Calculated properties

When the W (110)/Ti-terminated 211 MAX-structured Ti₂AlC (0001) interface is calculated with r2SCAN+rVV10, the interface separation energy is 5.85 J m⁻², the metal–substrate work of adhesion W_a (not exceeding 2σ_metal) is 5.85 J m⁻², the Young–Dupré contact angle is 60.3 deg and the equilibrium interface separation d_eq is 2.34 Å.
When PbF₂ (110)/ZnWO₄ (110) is calculated with r2SCAN+rVV10, the work of separation per unit area is 0.585 J m⁻², the shortest interfacial contact distance is 1.88 Å and the interface dipole (ID) is -2.17 eV.
When ThNi₂ (0001)/α-W (111), coincidence cell 3 is calculated with r2SCAN+rVV10, the work of separation per unit area is 5.04 J m⁻², the shortest interfacial contact distance is 2.39 Å and the ΔΦ (ThNi₂ relative to W) is 0.558 eV.
When F-43m InP(110) on F-43m LiZnP(110) is calculated with r2SCAN+rVV10, the work of separation per unit area is 1.57 J m⁻², the shortest interfacial contact distance is 2.38 Å and the interface dipole (ID) is 0.604 eV.
We ran r2SCAN+rVV10 on HfN (100)/CuBSe₂ (101) (remark: this method failed a lab check: work of separation) and found that its work of separation per unit area is 1.49 J m⁻².
When WB (001)/Ru (101̄0) is calculated with r2SCAN+rVV10, the work of separation per unit area is 5.31 J m⁻², the shortest interfacial contact distance is 1.98 Å and the ΔΦ (WB relative to Ru) is -0.191 eV.
When InTe (110)/Y₂O₃ (110) is calculated with r2SCAN+rVV10 (remark: this method failed a lab check: work of separation), the work of separation per unit area is 0.795 J m⁻².
When ScPd₃ (100)/NaErS₂ (101̄4) is calculated with r2SCAN+rVV10 (remark: this method failed a lab check: work of separation), the work of separation per unit area is 1.51 J m⁻².
When R-3m Sb(0001) on R-3m Y2C(0001) is calculated with r2SCAN+rVV10, the work of separation per unit area is 1.72 J m⁻², the shortest interfacial contact distance is 2.96 Å and the ΔΦ (Sb relative to Y₂C) is 0.275 eV.
When Bi₂Se₃ (0001)/hexagonal CdSe (101̄0) is calculated with r2SCAN+rVV10, the work of separation per unit area is 0.336 J m⁻², the shortest interfacial contact distance is 2.95 Å and the interface dipole (ID) is -0.514 eV.
When HfB₁₂ (100)/TiGa₃ (112) is calculated with r2SCAN+rVV10, the work of separation per unit area is 3.33 J m⁻², the shortest interfacial contact distance is 2.16 Å and the ΔΦ (HfB₁₂ relative to TiGa₃) is 0.612 eV.
We ran r2SCAN+rVV10 on CuTe (001)/As₂Se₃ (010) (remark: this method failed a lab check: work of separation) and found that its work of separation per unit area is 0.268 J m⁻².
We ran r2SCAN+rVV10 on RbF (100)/Rb₂HgO₂ (001) and found that its work of separation per unit area is 0.569 J m⁻², its shortest interfacial contact distance is 2.68 Å and its interface dipole (ID) is 1.07 eV.
We ran r2SCAN+rVV10 on CaNb₂O₆ (100)/Ge₂ON₂ (100) and found that its work of separation per unit area is 0.775 J m⁻², its shortest interfacial contact distance is 2.24 Å and its interface dipole (ID) is -3.86 eV.
When R3m CsGeI3(11-20) on Pm-3m BaSnO3(110) is calculated with r2SCAN+rVV10, the work of separation per unit area is 0.372 J m⁻², the shortest interfacial contact distance is 3.07 Å and the interface dipole (ID) is -0.254 eV.
We ran r2SCAN+rVV10 on Fm-3m LiBr(110) on I-42d CuGaS2(110) and found that its work of separation per unit area is 0.654 J m⁻², its shortest interfacial contact distance is 2.51 Å and its interface dipole (ID) is -0.935 eV.
When NaLuS₂ (0001)/MgBr₂ (0001) is calculated with r2SCAN+rVV10, the work of separation per unit area is 0.248 J m⁻², the shortest interfacial contact distance is 3.17 Å and the interface dipole (ID) is -0.228 eV.
We ran r2SCAN+rVV10 on Sb₂Te (0001)/hexagonal CdS (112̄0) (remark: this method failed a lab check: work of separation) and found that its work of separation per unit area is 0.269 J m⁻².
When P42/mnm RuO2(110) on Fm-3m ErAs(100) is calculated with r2SCAN+rVV10, the work of separation per unit area is 1.95 J m⁻², the shortest interfacial contact distance is 2.04 Å and the ΔΦ (RuO₂ relative to ErAs) is 1.44 eV.
We ran r2SCAN+rVV10 on SrO₂ (001)/rhombohedral Al₂O₃ (011̄2) and found that its work of separation per unit area is 1.60 J m⁻², its shortest interfacial contact distance is 1.95 Å and its interface dipole (ID) is -1.99 eV.
When Pnma SrZnO2(101) on P-4m2 CdZnTe2(100) [zincblende (110)] is calculated with r2SCAN+rVV10, the work of separation per unit area is 0.589 J m⁻², the shortest interfacial contact distance is 1.95 Å and the interface dipole (ID) is -1.40 eV.
We ran r2SCAN+rVV10 on RbSmSe₂ (0001)/MoSe₂ (0001) and found that its work of separation per unit area is 0.228 J m⁻², its shortest interfacial contact distance is 3.42 Å and its interface dipole (ID) is -2.08 eV.
When Zn (0001)/Cd (0001) is calculated with r2SCAN+rVV10, the work of separation per unit area is 0.832 J m⁻², the shortest interfacial contact distance is 2.97 Å and the ΔΦ (Zn relative to Cd) is 0.419 eV.
We ran r2SCAN+rVV10 on I-42d CuInS2(110) on P4mm BaTiO3(110) and found that its work of separation per unit area is 1.21 J m⁻², its shortest interfacial contact distance is 2.25 Å and its interface dipole (ID) is 1.28 eV.
We ran r2SCAN+rVV10 on Al (110)/Na₃PaF₈ (110) (remark: this method failed a lab check: work of separation) and found that its work of separation per unit area is 0.659 J m⁻².
When TiAl (110)/MgO (100) is calculated with r2SCAN+rVV10 (remark: this method failed a lab check: work of separation), the work of separation per unit area is 0.645 J m⁻².
When V₂AlC (0001)/MoC (112̄0) is calculated with r2SCAN+rVV10, the work of separation per unit area is 5.97 J m⁻², the shortest interfacial contact distance is 2.20 Å and the ΔΦ (V₂AlC relative to MoC) is 0.618 eV.
We ran r2SCAN+rVV10 on cubic CdSe (110)/As₂Se₃ (010) and found that its work of separation per unit area is 0.330 J m⁻², its shortest interfacial contact distance is 3.16 Å and its interface dipole (ID) is 0.412 eV.
When the Mo (110)/X2 oxyorthosilicate-structured Y₂SiO₅ (001) interface is calculated with r2SCAN+rVV10 (remark: this method failed a lab check: a work of adhesion's change between two substrates), the interface separation energy is 1.42 J m⁻², the metal–substrate work of adhesion W_a (not exceeding 2σ_metal) is 1.42 J m⁻² and the Young–Dupré contact angle is 125 deg.
When NbFeSb (110)/TiO₂ (110) [P4₂/mnm] is calculated with r2SCAN+rVV10, the work of separation per unit area is 1.21 J m⁻², the shortest interfacial contact distance is 1.92 Å and the interface dipole (ID) is -0.984 eV.
We ran r2SCAN+rVV10 on P-6m2 NbN(10-11) on I41/amd NbBO4(100) (remark: this method failed a lab check: work of separation) and found that its work of separation per unit area is 2.72 J m⁻².
We ran r2SCAN+rVV10 on MgO (100)/KCuO₂ (010) and found that its work of separation per unit area is 0.188 J m⁻², its shortest interfacial contact distance is 2.74 Å and its interface dipole (ID) is 0.866 eV.